Calculated properties

Ba5Al9 (No. 166) by GGA-PBE -> density of states within about 0.4 eV of the Fermi energy 0.503 states/eV per atom
Sn2Ge5Si (No. 160) by r²SCAN+SOC -> density of states within about 0.4 eV of the Fermi energy 0.053 states/eV per atom
IrCo2 (No. 71), neutral cobalt vacancy, biaxially strained by +4.5% in the (010) plane, cell of 24 atoms by GGA-PBE -> density of states within about 0.4 eV of the Fermi energy 1.591 states/eV per atom, electron spin polarization in an energy window around EF -2.21 %, total spin moment per cell 1.98 μ_B, maximum atom-resolved spin moment 1.563 μ_B
LiNS3 (R-3c) by GGA-PBE -> density of states within about 0.4 eV of the Fermi energy 0.187 states/eV per atom
In2TeP (R-3m) by GGA-PBE -> density of states within about 0.4 eV of the Fermi energy 0.254 states/eV per atom
CoNiAl2 (No. 123) by r²SCAN -> density of states within about 0.4 eV of the Fermi energy 0.524 states/eV per atom
In4GaSb5 (No. 160) by LAK (remark: doubtful) -> density of states within about 0.4 eV of the Fermi energy 0.028 states/eV per atom
MnCoAlSi (No. 216) by r²SCAN (remark: doubtful) -> density of states within about 0.4 eV of the Fermi energy 0.599 states/eV per atom
C15 MgZn2 (Fd-3m), neutral H interstitial, 24-atom cell by r²SCAN -> density of states within about 0.4 eV of the Fermi energy 0.238 states/eV per atom
Heusler NbRu2Al, neutral niobium vacancy, 32 atoms/cell by r²SCAN+rVV10 -> density of states within about 0.4 eV of the Fermi energy 0.412 states/eV per atom
MgGeFe4O8 (F-43m), neutral Fe vacancy, 28-atom cell by WC -> density of states within about 0.4 eV of the Fermi energy 0.452 states/eV per atom, electron spin polarization in an energy window around EF -68.50 %, total spin moment per cell 28.13 μ_B, maximum atom-resolved spin moment 3.898 μ_B
Ag2Al5 (No. 166), substitutional cadmium impurity at the aluminum site (site 1 of 3), x_Cd = 20% by GGA-PBE -> density of states within about 0.4 eV of the Fermi energy 0.333 states/eV per atom
CaHfIrZn (No. 216) by GGA-PBEsol -> density of states within about 0.4 eV of the Fermi energy 0.555 states/eV per atom
TiNb2MoSi8 (C222), In substituting for Si (next to 1 Mo, 3 Nb, 9 Si and 1 Ti), 1 in 16 by GGA-PBEsol -> density of states within about 0.4 eV of the Fermi energy 0.385 states/eV per atom
δ-molybdenum mononitride (No. 186) by DFT-LDA -> density of states within about 0.4 eV of the Fermi energy 0.391 states/eV per atom
Zr2S3Se (P3m1), neutral Zr interstitial, 24-atom cell by GFN1-xTB (tight binding) (remark: doubtful: it relaxed to a cell whose proportions differ from the given one's by over 8%) -> density of states within about 0.4 eV of the Fermi energy 0.810 states/eV per atom